Crystal; Space group; Case; expt.; Functional; Remark; Surface energy [J/m2]
HfSiC2(11-20) surface; P3m1, no. 156; thickness t = 4.9 Å; -; PBEsol; -; 2.01
β-MgPd3(111) surface; -; thickness t = 6.8 Å; -; PBE; doubtful: it includes the strain energy of another functional's geometry; 1.21
MgTa2O6(001) surface; P4_2/mnm, no. 136; thickness t = 4.6 Å; -; PET-OMat-S (machine-learned potential); -; 2.49
wurtzite AlN(10-10) surface; -; thickness t = 8.1 Å; -; PBE+D3(BJ); doubtful: it includes the strain energy of another functional's geometry; 2.71
Sc4AlN5(100) surface; C2/m, no. 12; thickness t = 13.6 Å; -; PET-OMAD-S (machine-learned potential); -; 3.42
Mg3Au(0001) surface; P6_3/mmc, no. 194; thickness t = 4.3 Å; -; PBE; -; 0.81
SnSiO4(100) surface; Pmn2_1, no. 31; thickness t = 4.4 Å; -; PBEsol+D3(BJ); doubtful: it includes the strain energy of another functional's geometry; 2.14
MgHg2STe2(11-20) surface; P3m1, no. 156; thickness t = 4.5 Å; -; PBEsol; -; 0.18
CdPb; R-3m; (11-20) surface, 11.8 Å film; -; MACE-MPA-0 (machine-learned potential); -; 0.31
TiHfCN(11-20) surface; R3m, no. 160; thickness t = 9.4 Å; -; PET-MAD-S 1.6 (machine-learned potential); -; 3.50
LaZn2InAs(100) surface; P4/nmm, no. 129; thickness t = 9.4 Å; -; MACE-MPA-0 (machine-learned potential); -; 0.47
WMo(010) surface; Cmmm, no. 65; thickness t = 8.9 Å; -; revPBE; doubtful: it includes the strain energy of another functional's geometry; 2.96
MnCo3(111) surface; Pm-3m, no. 221; thickness t = 3.9 Å; -; vdW-DF-C09; doubtful; 3.29
NiAl2; Immm; (001) surface, 8.0 Å film; -; PBE; -; 1.57
ilmenite-type MgGeO3(11-20) surface; -; thickness t = 9.8 Å; -; LDA; -; 1.79
ZrTiN2(11-20) surface; R-3m, no. 166; thickness t = 6.3 Å; -; r2SCAN; -; 2.78
AgCu(11-20) surface; R-3m, no. 166; thickness t = 5.5 Å; -; WC; doubtful: it includes the strain energy of another functional's geometry; 1.52
ZnSnAsP(010) surface; Cc, no. 9; thickness t = 12.2 Å; -; PET-MAD-S 1.6+D3(BJ) (machine-learned potential); -; 0.88
NaInF4(11-20) surface; R-3m, no. 166; thickness t = 5.8 Å; -; PBE; -; 0.22
CrB-type CaSi(001) surface; Cmcm, no. 63; thickness t = 5.8 Å; -; LDA; doubtful: it includes the strain energy of another functional's geometry; 1.12
Hf2TaNbC4(010) surface; C2/m, no. 12; thickness t = 6.4 Å; -; PET-OMat-S (machine-learned potential); -; 3.12
TaW(100) surface; Cmmm, no. 65; thickness t = 4.8 Å; -; MACE-MPA-0 (machine-learned potential); -; 3.46
MnP-type ZrTe(001) surface; -; thickness t = 14.0 Å; -; PBE; -; 1.03
MnTe2(001) surface; Pa-3, no. 205; thickness t = 6.3 Å; -; PBE; doubtful: it includes the strain energy of another functional's geometry; 0.15
TiO2(B); -; (001) surface plane, thickness t = 12.7 Å; TiO2 (rutile, P42/mnm): mean surface energy = 2.2 J/m² (anhydrous surface); LAK; doubtful: it includes the strain energy of another functional's geometry; 0.65
Ti2C(001) surface; Fd-3m, no. 227; thickness t = 6.5 Å; -; SevenNet-0 (machine-learned potential); -; 1.80
TiW(010) surface; Cmmm, no. 65; thickness t = 11.4 Å; -; PBEsol; doubtful: it includes the strain energy of another functional's geometry; 2.82
Pb3C2Ge(11-20) surface; P3m1, no. 156; thickness t = 5.9 Å; -; PBEsol; -; -0.09
GaP(11-20) surface; R-3m, no. 166; thickness t = 7.8 Å; GaP (zinc-blende, F-43m): surface energy = 1.9 J/m² ((110) face); PBE; -; 0.77
InGaNSb; R3m; (11-20) surface, 3.9 Å film; -; PBE; doubtful: it includes the strain energy of another functional's geometry; 0.24
fluorite-type NiSi2(111) surface; -; thickness t = 12.6 Å; -; LDA (VWN); doubtful: it includes the strain energy of another functional's geometry; 1.28
hcp Cd(0001) surface; P6_3/mmc, no. 194; thickness t = 7.9 Å; Cd (phase not stated): mean surface energy = 0.67 J/m² (573 K); PET-MAD-S 1.6 (machine-learned potential); -; 0.34